crystal, symmetry, case, functional, remark, average electron effective mass [m_0]
BaYCuSe3, P2_1/m, -, MS-PBEl, -, 0.54
BaSrSi, F-43m, -, r2SCAN+SOC, -, 1.19
ordered Rb3Ta0.5Nb0.5Se3Te, Cm, -, r2SCAN meta-GGA, -, 1.15
ZnSiO3, Pnma, -, r2SCAN meta-GGA, -, 0.34
HgIn4P4S, R3m, -, GGA-PBEsol, -, 0.04
Na4TlI5, Immm, -, GGA-PBEsol, doubtful, 0.36
Ca4Pb6As6O24BrCl, P-3, -, HISS, -, 0.92
RhClI2, C2/m, "2D sheet, 2 layers", HSE06+D3, -, 1.46